Formula & Space group & System & Theory & Remark & Result \\
\hline
(0001)-oriented FeCo$_{2}$ surface & P$\bar{3}$m1 & t$_{film}$ = 12.3 Å & DFT (PBE) & - & magnetic moment per atom 1.96 Bohr magnetons per atom \\
Pb5SeTe4 & I4/mmm & (110) surface, 12.8 Å film & PET-MAD-S 1.6 (machine-learned potential) & - & specific surface energy 0.17 J m⁻² \\
(100)-oriented epsilon-Au$_{3}$In surface & - & t$_{film}$ = 9.4 Å & DFT (PBEsol) & doubtful: it includes the strain energy of another functional's geometry & specific surface energy 1.03 J m⁻² \\
(110)-oriented zinc-blende BP surface & F$\bar{4}$3m & t$_{film}$ = 16.0 Å & hybrid DFT (HSE06) & - & ionization potential (IP) 5.94 eV \\
In$_{7}$SnSb$_{6}$As$_{2}$ & Fmm2 & two dopants in close proximity & DFT (PBE) & doubtful & total magnetization of the cell 0.497 μ_B; max. atomic spin moment m$_{s}$ 0.035 μ_B; pair association energy (negative favors association) 0.370 eV \\
HfSnO$_{4}$ & I4$_{1}$/a & - & DFT (PBEsol) & - & mean atomic volume 11.3 Å³ per atom \\
(110)-oriented MgZrRuGa surface & F$\bar{4}$3m & t$_{film}$ = 9.1 Å & DFT (PBEsol) & - & specific surface energy 1.42 J m⁻² \\
ordered In$_{0.2}$Ga$_{0.4}$Al$_{0.4}$N & Cm & - & DFT-LDA & - & calculated energy band gap 1.68 eV \\